DFT results

MgZr₂Pt₂ (P4/mbm), neutral Pt-on-Zr antisite, 30-atom supercell | HSE06 | average DOS within approximately ±0.4 eV of the Fermi level: 0.517 states/eV per atom